Simulation summary

Formula & Symmetry & Case & Functional & Remark & Result \\
\hline
cubic BAs & F-43m & Sc on the B site (Sc_B), charge 0, atom: B with 4 As at 2.04 to 2.11 Å and 1 Sc at 2.67 Å, 2.7 Å from the defect & r2SCAN ΔSCF & such values missed their lab check, which had only other elements; one k-point can split like atoms by about 0.3 eV & core-level B 1s binding-energy shift (relative to the perfect crystal) 0.22 eV; initial-state part of the B 1s shift (relative to the perfect crystal) 0.29 eV; final-state (screening) part of the B 1s shift (relative to the perfect crystal) -0.07 eV \\
clean AlN(10-10) surface & - & B atom (in B2H6; bonded to 4 H, and to Al of the surface) of reacted B2H6 (rearranged), adsorbate coverage of 1.08 per nm² & HSE06 ΔSCF on r2SCAN+rVV10 geometries & not checked against measurements; other products may be lower & core-level B 1s binding-energy shift (relative to B bonded to 4 H and B in gaseous B2H6) -2.45 eV \\
HfSiO4 & I41/amd & B on Si's site next to La on Hf's site, charge 0, atom: B with 4 O at 1.38 to 1.58 Å, part of the defect & PBEsol ΔSCF on r2SCAN geometries & such values missed their lab check, which had only other elements & core-level B 1s binding-energy shift (relative to B on Si's site at charge -1) 0.96 eV \\
buckled-dimer Si0.5Ge0.5(100)p(2×2) surface without adsorbates & - & B atom (in BF2; bonded to 2 F, and to Ge of the surface) of reacted BF3 (split into BF2 (on Ge) and F (on Si)), adsorbate coverage of 0.82 per nm² & PBEsol ΔSCF on r2SCAN+rVV10 geometries & not checked against measurements; one random arrangement of the alloy; other products may be lower; less sure, as electrons probably drifted into a level that the hole pulls down & core-level B 1s binding-energy shift (relative to B bonded to 3 F in gaseous BF3) -5.23 eV \\
alpha-GaN & - & N–B complex (N_i–B_Ga), charge +3, atom: B with 3 N at 1.45 to 1.47 Å, part of the defect & HSE06 ΔSCF on r2SCAN geometries & such values missed their lab check, which had only other elements & core-level B 1s binding-energy shift (relative to B on Ga's site at charge 0) 1.05 eV \\
uncovered (111) face of In2O3 in its bixbyite form & - & B atom (in BCl2; bonded to 2 Cl, and to O of the surface) of reacted BCl3 (split into BCl2 (on O) and Cl (on In)), adsorbate coverage of 0.56 per nm² & PBEsol ΔSCF on r2SCAN+rVV10 geometries & not checked against measurements; other products may be lower & core-level B 1s binding-energy shift (relative to B bonded to 3 Cl in gaseous BCl3) -2.14 eV \\
clean β-Ga2O3(010) slab & - & B atom (in BCl2; bonded to 2 Cl, and to 2 O of the surface) of reacted BCl3 (split into BCl2 (on Ga and O) and Cl (on Ga)), adsorbate coverage of 0.73 per nm² & HSE06 ΔSCF on r2SCAN+rVV10 geometries & not checked against measurements; the surface is metastable, as it has a lower form; other products may be lower & core-level B 1s binding-energy shift (relative to B bonded to 3 Cl in gaseous BCl3) -0.70 eV \\
hydroxylated MgO(111) surface with 13.1 bridging OH groups per nm² & - & B atom (bonded to 3 Cl, and to O of the surface) of intact adsorbed BCl3, adsorbate coverage of 1.09 per nm² & HSE06 ΔSCF on r2SCAN+rVV10 geometries & not checked against measurements; a bond of the surface opens & core-level B 1s binding-energy shift (relative to B bonded to 3 Cl in gaseous BCl3) -4.69 eV \\
bare NiSi(010), in the setting Pnma, whose b is the shortest axis & - & B atom (bonded to 3 H, and to Si and 2 Ni of the surface) of intact adsorbed BH3, coverage 0.89 per nm² & PBEsol ΔSCF on r2SCAN+rVV10 geometries & not checked against measurements; the thin slab distorts; the surface is metastable, as it has a lower form & core-level B 1s binding-energy shift (relative to B bonded to 3 H in gaseous BH3, after adding the adsorbate-free surface's work function) -4.52 eV \\
adsorbate-free Co(0001) & - & B atom (in B2H5; bonded to 4 H and B) of the adsorbed product of the step B2H6 → H* + B2H5* (B2H6 dissociates at its B-H bond), adsorbate coverage of 1.19 per nm² & RPBE ΔSCF on r2SCAN+rVV10 geometries & not checked against measurements; the product may have lower forms & core-level B 1s binding-energy shift (relative to B bonded to 4 H and B in gaseous B2H6, after adding the adsorbate-free surface's work function) -3.39 eV \\
clean β-Si3N4(0001) slab & - & B atom (in B2H5; bonded to 3 H and B, and to N of the surface; B-B 1.85 Å, B-surface N 1.54 Å) of reacted B2H6 (split into B2H5 (on N and Si) and H (on Si)), adsorbate coverage of 0.67 per nm² & r2SCAN ΔSCF on r2SCAN+rVV10 geometries & not checked against measurements; the surface is metastable, as it has a lower form; other products may be lower & core-level B 1s binding-energy shift (relative to B bonded to 4 H and B in gaseous B2H6) -0.20 eV; initial-state part of the B 1s shift (relative to B bonded to 4 H and B in gaseous B2H6) 1.90 eV; final-state (screening) part of the B 1s shift (relative to B bonded to 4 H and B in gaseous B2H6) -2.10 eV \\